| Crystal | Space group | Method | Signed spin polarisation of the current (majority +, minority −) [%] | Smallest principal value of the plasma frequency tensor [eV] | Intraband plasma frequency maximised over crystal directions [eV] | ρλ figure of merit [10⁻¹⁶ Ω m²] | Resistivity × electron MFP, best axis [10⁻¹⁶ Ω m²] | ρ × λ (worst-case axis) [10⁻¹⁶ Ω m²] |
|---|---|---|---|---|---|---|---|---|
| NiMn | Imma, orthorhombic | DFT-r2SCAN | 0.00 | 1.27 | 3.17 | 25.4 | 16.8 | 68.6 |
| HfNi3 | Pm-3m | DFT-r2SCAN | 0.00 | 2.45 | 2.45 | 49.3 | 49.3 | 49.3 |